Calculated properties

The (11-20) surface of Ta2NbWC2 (P3m1) (4.6 Å film) was studied in r2SCAN+SOC, where its WF equals 3.7 eV.